First-principles data

r2SCAN molecular dynamics gives one impact of a neutral 15 eV Ar atom on reconstructed, unterminated β-Si$_{3}$N$_{4}$(0001) slab (incident along the normal, on a line that passes 1.78 Å from N 0.8 Å below the top and 0.46 Å from Si 1.9 Å below the top, slab at 0 K, depths below the host's highest atom, negative above it) (remark: one trajectory, not a mean) a kinetic energy of the projectile (at 59.9 fs) of 2.60 eV, a kinetic energy of the projectile (at 76.7 fs) of 3.31 eV, a kinetic energy of the projectile (at 93.6 fs) of 3.83 eV, a kinetic energy of the projectile (at 107.6 fs) of 4.09 eV, a kinetic energy of the projectile (at 121.6 fs) of 4.17 eV and a kinetic energy of the projectile (at 135.7 fs) of 4.19 eV.
HSE06 on r2SCAN geometries predicts that an In atom (bonded to 5 O; 2.43 Å from the defect) at an O vacancy with one H 3.7 Å away (charge -1; as H on metal; the missing O was bonded to 3 In; the metals nearest to the vacant site are In at 1.9 Å, In at 2.0 Å, In at 2.4 Å, In at 2.7 Å and Zn at 4.0 Å) in amorphous ternary oxide containing indium and zinc in a mole ratio of 5 to 1 (remark: such values missed their lab check, which had only other elements; a learned potential made the glass; the structure isn't a minimum in HSE06; it may ionize in a larger cell; metals trap two of the electrons, and in HSE06 such forms are almost never as stable as charge +1) has a quadrupole coupling C_Q of ¹¹⁵In of 272 MHz.
HSE06 hybrid DFT predicts that tungsten diffusing interstitially in wurtzite beryllium oxide (path: the lowest for long-range travel within one plane, charge +2) (remark: a rival form or path lies close; not checked against measurements) has a migration volume (positive if pressure raises the barrier) of 2.5 Å³.
r2SCAN+rVV10 gives the reaction Si-Si + HBr → Si-Br + H-Si of one molecule with one Si-Si bond in amorphous SiC:H dielectric whose H atomic fraction is 42% (represented by Si$_{40}$C$_{44}$H$_{60}$) (at one 2.39 Å bond picked as typical, with the attacked Si bonded to 1 H, 2 C and 1 Si, and the leaving Si to 2 C and 2 Si at angles of 95°, 115° and 130° to the bond, before the molecule comes) (remark: the glass is a bond-switching model) a Bader charge of the attacked Si of 2.00 e and a Bader charge of the leaving Si of 1.65 e.
HSE06 hybrid DFT predicts that Sc on Hf's site next to a vacancy of O in HfO2 (Pca21) (in its lowest form at each charge) (remark: not checked against measurements) has a relaxation volume (charge +1, Fermi level at the valence band top) of 0.3 Å³, a relaxation volume (charge +1, Fermi level at the conduction band bottom) of 1.8 Å³, a slope of the formation energy with tensile biaxial strain in the (001) plane (charge +1, Fermi level at the valence band top) of 44 meV/% and a slope of the formation energy with tensile strain under uniaxial stress along [100] (charge +1, Fermi level at the valence band top) of 9 meV/%.
r2SCAN molecular dynamics predicts that the recoil ejection of AlF3 from the surface of α-Al$_{2}$O$_{3}$(0001) after fluorination, with 15.3 bridging F per nm² (kick along the outward normal to the group AlF3 as a whole with ligands that it shared with its neighbours, which has 3 Al-O and 3 F-Al bonds to the surface and whose Al lies 0.84 Å below the highest atom, 1.37 nm² cell at 0 K, one trajectory after a recoil of 6.572 eV) (remark: may be off, as the trajectory didn't conserve energy well) has a force pulling the AlF3 back (at 15.09 fs) of 6.79 eV/Å, a force pulling the AlF3 back (at 37.54 fs) of 3.49 eV/Å, a force pulling the AlF3 back (at 79.54 fs) of 0.47 eV/Å, a force pulling the AlF3 back (at 145.54 fs) of 0.18 eV/Å and a force pulling the AlF3 back (at 223.53 fs) of 0.21 eV/Å.
r2SCAN ΔSCF on r2SCAN+rVV10 geometries gives a C atom (in C2H5; bonded to 3 H and C; one of 2 alike) of the adsorbed product of the step ZnEt* → Zn* + Et* (earlier: ZnEt2 dissociates at its bond to Et) on pristine TiN(100) (coverage 0.86 per nm²) (remark: its lab check passed, but had no case like this; the product may have lower forms) a core-level C 1s binding energy (from the Fermi level, calibrated to one measured line) of 285.06 eV.
r2SCAN meta-GGA predicts that S at the coincidence interface of Ru(0001) with bcc Ta(110) (one solute atom per 0.76 nm², matched at 6:5 surface cells, rotated by 19.5°, Ta strained by 0.2% and -1.8%) (remark: not checked against measurements; an idealized interface, with no sites tried inside the Ta; the conductor would break within itself first) has a free-surface segregation energy from a substitutional site in bulk Ru (negative if bound) (solute on the Ru fracture surface) of -4.74 eV.